Computed values

Formula; System; Method; E(ε) − E(0) [meV atom⁻¹]; Shearing stress [GPa]
delta-titanium nitride; +5.4% [110]/[001] shear strain; MEAM (force field); 12.98; 7.989